{"compound": "Ba2SbNbO6", "space_group": "C2/m, monoclinic", "method": "AM05", "remark": "doubtful", "mean clamped-ion dielectric constant": 6.898, "direction-averaged n(0)": 2.626}
{"compound": "Cd2OS", "space_group": "P3m1, trigonal", "system": "under 2 GPa pressure", "method": "DFT (r2SCAN)", "remark": "without LO-TO splitting", "highest phonon wavenumber at q = 0 (without LO–TO splitting) [cm^-1]": 432}
{"compound": "Sr3PbO4", "space_group": "Amm2", "system": "+1.5% biaxial strain in the (100) plane", "method": "r2SCAN+rVV10+SOC", "total energy per atom referenced to zero strain [meV/atom]": 4.162, "average in-plane normal stress (+ tensile, − compressive) [GPa]": 2.498}
{"compound": "Mn2DyO6", "space_group": "P-31m, trigonal", "method": "DFT (r2SCAN)", "remark": "not the ground state", "heat of formation [eV/atom]": -2.4}
{"compound": "ScSn", "space_group": "Cmcm", "method": "DFT (PBEsol)", "density of states N(E) averaged over approximately EF ± 0.2 eV [states/eV per atom]": 0.590, "mean carrier speed at the Fermi energy [10⁵ m/s]": 4.253}
{"compound": "ZnCdMg2S4", "space_group": "P-42m, tetragonal", "method": "DFT (r2SCAN)", "CBM effective mass [m₀]": 0.23}
{"compound": "Sn4AuPt", "space_group": "P4/mmm, tetragonal", "method": "r2SCAN+SOC", "heat of formation [eV/atom]": -0.2}
{"compound": "Ti4NiGaC2", "space_group": "P-6m2", "method": "MACE-MPA-0 (machine-learned potential)", "volume [A^3/atom]": 13}